Calculated properties

Q: What does HSEsol give for a (010) slab of SnSi$_{6}$C (Cm, No. 8) (9.1 Å thick film)?
A: The workfunction is 4.84 eV.

Task: estimate the r2SCAN+SOC result for a (100) slab of strontium platinum copper arsenide (SrPtCuAs$_{2}$) (P4/nmm, No. 129) (6.5 Å thick film).
Answer: workfunction 4.08 eV

Task: estimate the GGA-PBEsol result for a (110) slab of Y$_{2}$Pd$_{2}$Cu$_{3}$ intermetallic (C2/m, No. 12) (7.7 Å thick film).
Answer: workfunction 3.28 eV

Task: estimate the r²SCAN result for a (010) slab of molybdenum nitride (Mo$_{2}$N$_{3}$) (Cm, No. 8) (17.1 Å thick film) (remark: doubtful).
Answer: workfunction 4.10 eV

Q: What does LDA give for the (100) surface of UFe2Si2 (I4/mmm) (7.8 Å film) (remark: doubtful)?
A: The workfunction is 4.63 eV.

Task: estimate the sX-LDA result for a (110) slab of Sr$_{2}$Zn$_{3}$ intermetallic (Cmce, No. 64) (9.9 Å thick film).
Answer: workfunction 2.83 eV

Task: estimate the rev-vdW-DF2 result for a (100) slab of Ta$_{3}$Mo intermetallic (P2$_{1}$/m, No. 11) (10.6 Å thick film).
Answer: workfunction 4.25 eV

Q: What does GGA-PBEsol give for the (010) surface of Y2Rh2Zn (C2/c) (8.0 Å film)?
A: The workfunction is 3.44 eV.

Q: What does r²SCAN give for a (101) slab of iron silicide (Fe$_{8}$Si) (I4/mmm, No. 139) (9.3 Å thick film)?
A: The workfunction is 4.09 eV.

Q: What does r²SCAN give for the (110) surface of CoNi4 (I4/m) (7.8 Å film)?
A: The workfunction is 4.40 eV.

Q: What does HSE give for the (010) surface of FePt3Ni4 (Immm) (9.4 Å film)?
A: The workfunction is 4.53 eV.

Q: What does HISS give for a (001) slab of IrCo intermetallic (I4$_{1}$/amd, No. 141) (9.3 Å thick film) (remark: doubtful)?
A: The workfunction is 5.14 eV.

Task: estimate the BEEF-vdW result for a (11-20) slab of Cu$_{6}$Zn intermetallic (R-3, No. 148) (10.1 Å thick film).
Answer: workfunction 4.59 eV

Task: estimate the optB88-vdW result for a (0001) slab of Ca$_{3}$Sn intermetallic (P6$_{3}$/mmc, No. 194) (8.3 Å thick film) (remark: doubtful).
Answer: workfunction 3.06 eV

Task: estimate the MVS result for a (001) slab of scandium gallium nitride (Sc$_{3}$Ga$_{2}$N$_{5}$) (approximately 8 Å thick, {110} in cubic notation, with arsenic replacing the outermost nitrogen).
Answer: workfunction 4.44 eV

Task: estimate the vdW-DF-cx result for a (110) slab of RuIr$_{5}$Ga$_{4}$ intermetallic (P4/mmm, No. 123) (8.0 Å thick film).
Answer: workfunction 4.92 eV

Q: What does BEEF-vdW give for a (100) slab of Hf$_{5}$C$_{4}$N (C2/m, No. 12) (4.7 Å thick film)?
A: The workfunction is 4.50 eV.

Q: What does LDA give for a (110) slab of lanthanum nitride (LaN$_{2}$) (Fm-3m, No. 225) (8.1 Å thick film) (remark: doubtful: the cells may differ in a second way, such as a distortion that only some of them made, so their differences needn't come from the stated change)?
A: The workfunction is 2.08 eV.

Task: estimate the MS-B86bl result for the (10-10) surface of MgScCu2 (P63/mmc) (3.8 Å film).
Answer: workfunction 3.22 eV

Task: estimate the GGA-PBEsol result for a (001) slab of lithium oxide (LiO$_{2}$) (Pa-3, No. 205) (9.6 Å thick film).
Answer: workfunction 5.37 eV

Task: estimate the N12 result for a (110) slab of TiRh$_{8}$ intermetallic (I4/mmm, No. 139) (5.7 Å thick film).
Answer: workfunction 4.49 eV

Q: What does r²SCAN give for a (100) slab of TiNb$_{2}$Ga$_{2}$ intermetallic (film thickness ~14 Å, plane indexed on the ordered lattice) (remark: doubtful: the cells may be in different spin or electronic states, so their differences needn't come from the stated change)?
A: The workfunction is 3.90 eV.

Q: What does GGA-PBEsol give for a (010) film of Zr2O (about 8 Å thick, with Hf for the outermost Zr)?
A: The workfunction is 3.97 eV.

Q: What does GGA-PBEsol give for a (100) slab of Sr$_{2}$Pd$_{2}$Bi$_{3}$ intermetallic (about 11 Å thick, orientation given in the ordered crystal's axes, with phosphorus in place of the outermost bismuth)?
A: The workfunction is 3.02 eV.